Simulation summary

W2Mo2Se3STe4, nanosheet / r²SCAN / energy of mixing from WMoS2Te2 and WMoSe2Te2 as such sheets: -1.538 meV/atom
W2Mo2SeS3Te4, sheet / PET-OMat-S (machine-learned potential) / energy of mixing from WMoS2Te2 and WMoSe2Te2 as such sheets: -0.458 meV/atom